Simulation summary

With r2SCAN+rVV10, we obtain for La₅P₄Te in Immm, No. 71 a bulk modulus K of 75 GPa. With r2SCAN, we obtain for the vanadium tungsten carbide VW₂C₂ in R-3m, No. 166 a magnetic moment per atom of 0.0 μ_B/atom. Calculations on cubic pyrochlore Cd₂Nb₂O₇ with HSEsol yield a calculated electronic band gap of 3.5 eV. Calculations on chalcopyrite AgGaSe₂ in I-42d, No. 122 with r2SCAN yield a r2SCAN-BTE κl ∥ a at room temperature of 0.87 W m-1 K-1, a BTE-calculated b-direction phonon thermal conductivity κph at room temperature in r2SCAN of 0.87 W m-1 K-1, a phonon thermal conductivity along the c axis at room temperature from r2SCAN Boltzmann transport calculations of 0.77 W m-1 K-1, a phonon mean-free-path at a normalised accumulated thermal conductivity of 0.5 at room temperature (Peierls–Boltzmann equation, r²SCAN) of 8.8 nm, a r2SCAN-BTE orientationally averaged lattice thermal conductivity at room temperature in the isotopically pure limit of 0.84 W m-1 K-1 and a proportion of heat-carrying phonon scattering due to four-phonon interactions in an r2SCAN BTE calculation at room temperature of 34.2 %. Measurements on AgGaSe2 (I-42d) find a thermal conductivity of 1.1 W/(m K) (single crystal, in the basal plane) and a thermal conductivity of 1 W/(m K) (single crystal, along c). Calculations on Y4TiN5 in I4/mmm with r2SCAN yield a magnetic moment per atom of 0.0 μ_B/atom. Calculations on intermetallic NiPdSn₄ in P4/mmm, No. 123 with r2SCAN yield a shear modulus μ of 30 GPa and a modulus of elasticity in tension of 81 GPa. Calculations on La₃B₂N₅ in P2₁/c, No. 14 with DD-r2SCANH with spin-orbit coupling yield a DD-r²SCANH direct–fundamental gap difference Eg,dir − Eg of 0.08 eV. Calculations on the lithium titanium phosphide Li₁₁TiP₅ in Cm, No. 8 with PBEsol yield a shear modulus μ of 34 GPa and a modulus of elasticity in tension of 79 GPa. Calculations on Sc₂SeO₆ in P2₁2₁2₁, No. 19 with r2SCAN yield a calculated density of 4.41 g/cm3, an energy relative to competing phases of 37 meV atom⁻¹ and a cohesion energy of 5.50 eV/atom. With HSE06+D3, we obtain for CuPt-ordered GaAlAs2 in R3m an ε(0) of 11. With r2SCAN, we obtain for the yttrium zinc silicide Y₄ZnSi₃ in Pmm2, No. 25 an atomic volume of 22 Å^3/atom. Calculations on the bismuth scandium sulfide BiScS₃ in R3c, No. 161 with r2SCAN+rVV10 yield a calculated electronic band gap of 1.9 eV. Calculations on SmNiSb2 in P4/nmm with r2SCAN (remark: 4f levels left out) yield a calculated electronic band gap of 0.0 eV. With Meep, on r2SCAN, we obtain for LiPd2Sn in Fm-3m a WGP extinction ratio at 193 nm of 15.9 dB and a pass-axis transmittance of the wire grid at 193 nm of 26 %. With HSE06, we obtain for the zinc oxide ZnO in P6₃mc, No. 186 a calculated electronic band gap of 2.4 eV. Measurements on ZnO (adamantine, P63mc) find a band gap of 3.3 eV (300 K). Calculations on the hafnium molybdenum nitride HfMoN₂ in Pnma, No. 62 with HSE06 yield a magnetic moment per atom of 0.0 μ_B/atom.